First-principles data

Formula, Space group, System, Theory, Result
MoCrPt6, P4/mmm, +3% biaxial strain in the (100) plane, DFT (LDA), net spin moment 0.49 μB per atom
Y2PN2, I4/mmm, -, MACE-MPA-0 (machine-learned potential), ΔH_f -0.61 eV atom⁻¹
ZrMoWO8, Cm, -, GW (G0W0@HSE06), calculated minimum vertical band gap 5.060 eV
Mg7CdSi4, P-43m, -, PET-OMat-S (machine-learned potential), atomic volume 21.6 Å³ per atom